formula & symmetry & system & functional & remark & total magnetic moment per atom [Bohr magnetons per atom] \\
\hline
cadmium cobalt copper oxide (CdCoCu$_4$O$_6$) & Pmm2, orthorhombic & - & PBEsol+SOC & not the ground state & 0.22 \\
intermetallic YCo$_2$Sn & I4/mmm, tetragonal & keeping the YRh$_2$Sn lattice & r2SCAN+rVV10 & - & 0.63 \\